r2SCAN+U gives NiO8P2Ti (R3, rhombohedral) (element: O) an E_f(V_O) at the surface of 3.89 eV. r²SCAN predicts that Mg5RhPd5Bi (P4/nmm) has a magnetization M of 0.00 Bohr magnetons per atom. Experiment gives MgO6V2 (C2/m) a formation enthalpy of -2208.3 kJ/mol (298 K). r2SCAN+U predicts that MgO6V2 (P-1, triclinic) has an E_f of -2.48 eV atom⁻¹. r²SCAN gives Ba2N2O2W (C2/m, monoclinic) a magnetization M of 0.00 Bohr magnetons per atom. r²SCAN predicts that As2B4O9 (P3, trigonal) has a theoretical bandgap of 4.91 eV. r²SCAN gives Al15Ir16Zn (Fm-3m, cubic) an E_f of -1.01 eV atom⁻¹. HSE06 gives As2O7Ti (P21/c, monoclinic) a theoretical E_g (direct) of 4.86 eV, a theoretical band gap in the presence of spin-orbit coupling of 4.86 eV, a ρ_calc of 3.63 g/cm^3 and an energy relative to competing phases of -67 meV atom⁻¹. r²SCAN predicts that marcasite-type RuSb2 (Pnnm, orthorhombic) has a magnetization M of 0.00 Bohr magnetons per atom.